DFT results

1. interstitial N at the coincidence interface of Al3Sc(111) with N-terminated wurtzite AlN(000-1), one solute atom per 1.16 nm², matched at 4:13 surface cells, rotated by 13.9°, AlN strained by 3.2% and 3.2%: DFT (r2SCAN) (remark: not checked against measurements; an idealized interface, with no sites tried inside the AlN; the fracture surfaces are metastable; the conductor would break within itself first) free-surface segregation energy from an interstitial site in bulk Al3Sc (negative if bound) (solute on the Al3Sc fracture surface) -1.20 eV